First-principles data

r²SCAN+rVV10 run on bare Ir(111), C atom (in C5H7O2; bonded to 3 H and C; one of 2 alike) of the adsorbed product of the step Cu(acac)2 → Cu(acac)* + acac*, coverage 0.98 per nm² (remark: the product may have lower forms) finished: smallest bond length d(C–H) = 1.09 Å, longest C–H bond = 1.10 Å, length of the C–C bond = 1.50 Å, height z (z = 0 at the top heavy atom of the adsorbate-free surface) = 3.3 Å
TASK on r²SCAN geometries run on CdTe (F-43m) with P on 3.12% of the Te sites (4.5×10²⁰ cm⁻³), periodic array of neutral dopants, at the undoped r2SCAN+rVV10 lattice, no spin-orbit coupling (remark: not checked against measurements) finished: band velocity at the Fermi surface normalized to the undoped band's (corrected for the dopant array's band folding) = 0.98, unfolded spectral weight at the Fermi level = 93 %, P-derived fraction of the band at the Fermi level EF = 5.1 %, wavefunction weight of the undoped band on the replaced atom at kF = 2.6 %